Computed values

Au2NiSn (Fm-3m, cubic) | r²SCAN | E_form: 0.11 eV/atom
Al2N6Sc3Y (Cm, monoclinic) | r²SCAN (remark: doubtful: it includes the strain energy of another functional's geometry) | E_form: -1.76 eV/atom
InN4Sc3 (R-3m, rhombohedral) | optB88-vdW (remark: doubtful: it includes the strain energy of another functional's geometry) | E_form: -1.57 eV/atom
Al3PSb2 (P3m1, trigonal) | SevenNet-0 (machine-learned potential) | E_form: -0.27 eV/atom
TaSiC2 (P3m1) | SCAN | E_form: 0.05 eV/atom
Ba6Co3MnO12 (C2, monoclinic) | PBE+U | E_form: -2.33 eV/atom
W2C (Pbcn) | r²SCAN (remark: doubtful: it includes the strain energy of another functional's geometry) | E_form: -0.02 eV/atom; vs experimental value: W2C (phase not stated): formation enthalpy = -6.3 kcal/mol (298 K, combustion calorimetry)
HfPtSe4 (P-3m1, trigonal) | rev-vdW-DF2 | E_form: -0.85 eV/atom
Fe3GeOS4 (P-6m2, hexagonal) | SCAN (remark: doubtful: it includes the strain energy of another functional's geometry) | E_form: -0.45 eV/atom
O4SiSn (P-6m2, hexagonal) | SevenNet-0+D3(BJ) (machine-learned potential) | E_form: -2.02 eV/atom
CuRu (Cmmm, orthorhombic) | GGA-PBEsol | E_form: 0.42 eV/atom
CNVW (Pmn2_1, orthorhombic) | r²SCAN (remark: doubtful: it includes the strain energy of another functional's geometry) | E_form: -0.68 eV/atom
BaMn2O4 (Cmcm) | PBE+U | E_form: -2.27 eV/atom
CuHg3 (Pm-3m, cubic) | MACE-MPA-0 (machine-learned potential) | E_form: 0.26 eV/atom
O2Ru (Pa-3, cubic) | SevenNet-0 (machine-learned potential) | E_form: -0.96 eV/atom; vs experimental value: O2Ru (tetragonal, P42/mnm): formation enthalpy = -305 kJ/mol (298 K)
In4O10SiSn (Amm2, orthorhombic) | DFT-LDA | E_form: -1.94 eV/atom
Al2SbPO8 (P222) | PBE+D3(BJ) | E_form: -1.94 eV/atom
L11 CoPt | vdW-DF-C09 | E_form: -0.01 eV/atom; vs experimental value: CoPt (P4/mmm): formation enthalpy = -26.8 kJ/mol, or -0.139 eV/atom (ordered)
N2SiZn (P-6m2, hexagonal) | vdW-DF-cx | E_form: 0.16 eV/atom
In2SSe, two-dimensional (2D) nanosheet | GGA-PBEsol | E_form: -0.49 eV/atom
IrO8TaTi2 (Pmmm, orthorhombic) | GGA-PBEsol | E_form: -2.49 eV/atom
A15 Cr3Si | GGA-PBEsol (remark: doubtful: it includes the strain energy of another functional's geometry) | E_form: -0.39 eV/atom; vs experimental value: formation enthalpy = -30 kcal/mol (298 K)
CuMn2NiSb2 (R3m, rhombohedral) | RPBE (remark: doubtful: it includes the strain energy of another functional's geometry) | E_form: -0.08 eV/atom
O4SiTi (P2, monoclinic) | LAK (remark: doubtful: it includes the strain energy of another functional's geometry) | E_form: -3.14 eV/atom
B2NP (C2/m, monoclinic) | rev-vdW-DF2 | E_form: -0.29 eV/atom
PtTaTe4 (P2/m, monoclinic) | PBE+D3(BJ) | E_form: -0.21 eV/atom
LaAlSi (I41md) | r²SCAN | E_form: -0.75 eV/atom
Sn4GeSe10 (P-3m1) | PBE+D3 (remark: doubtful: it includes the strain energy of another functional's geometry) | E_form: -0.30 eV/atom
ZrSi2N4 (P21/m) | PET-OMAD-S (machine-learned potential) | E_form: -1.24 eV/atom
GaIn3Se4 (I-42m, tetragonal) | MACE-MPA-0 (machine-learned potential) | E_form: -0.48 eV/atom
Mg4Sb2O (I4/mmm) | GGA-PBEsol | E_form: -1.02 eV/atom
TaMoSSe3 (P3m1) | DFT-LDA (remark: doubtful: it includes the strain energy of another functional's geometry) | E_form: -0.88 eV/atom